compound  space group  case  theory  Curie point from a fit to magnetic orderings [K]
SrLaMnRhO₆  R3  couplings: orders, transition: Curie, tesla: 5  r2SCAN+U fit to orders, Monte Carlo  212